Calculations on HfNbVTiSi8 in Amm2 (2 + 2 superlattice) with DFT (PBEsol) yield a mean interatomic distance between vanadium and its 10 nearest neighbouring atoms of 2.611 Å.